DFT results

YLaSi$_2$O$_7$ [C2]
functional: MACE-MPA-0 (machine-learned potential)
B$_0$: 121 GPa

Al4P3Sb [Amm2], on the lattice of Al4P3As
functional: PBE
B$_0$: 93 GPa

In$_2$Ga$_2$AlN$_5$ [R$\bar{3}$m]
functional: MACE-MPA-0 (machine-learned potential)
B$_0$: 200 GPa

HgCd$_5$Se$_5$Te [Cm]
functional: PET-MAD-S 1.6 (machine-learned potential)
B$_0$: 45 GPa

Ba [Im-3m]
functional: r2SCAN
B$_0$: 9 GPa
experiment: bulk modulus 10.3 GPa (300 K)

rock-salt GaN [Fm$\bar{3}$m], at 10 GPa
functional: PBEsol
B$_0$: 277 GPa
experiment: GaN (NaCl type, Fm-3m): bulk modulus 208 GPa (bulk material, high-pressure phase, high-pressure X-ray diffraction)

Mg$_2$ZnCu$_3$ [R$\bar{3}$m]
functional: SevenNet-0 (machine-learned potential)
B$_0$: 87 GPa

Hf$_4$NbN$_5$ [R$\bar{3}$m]
functional: MACE-MPA-0 (machine-learned potential)
B$_0$: 280 GPa

SnSi3C2Ge2 [P3m1]
functional: MACE-MPA-0 (machine-learned potential)
B$_0$: 84 GPa

Mn$_2$CuNiIn$_8$ [P422]
functional: MACE-MPA-0 (machine-learned potential)
B$_0$: 57 GPa

ZnBi$_2$SnO$_6$ [R3]
functional: SevenNet-0 (machine-learned potential)
B$_0$: 84 GPa

CaZnO$_2$ [P3m1], at 0.5 GPa
functional: PBE
B$_0$: 92 GPa

Y$_7$GaN$_8$ [P$\bar{6}$m2]
functional: PET-OMAD-S (machine-learned potential)
B$_0$: 133 GPa

L12 Ni$_3$Mn
functional: PET-OMat-S (machine-learned potential)
B$_0$: 178 GPa

vacancy-ordered double perovskite Cs$_2$SnCl$_6$
functional: PBE
B$_0$: 11 GPa

YSc$_2$N$_3$ [P$\bar{3}$m1]
functional: PET-OMat-S (machine-learned potential)
B$_0$: 177 GPa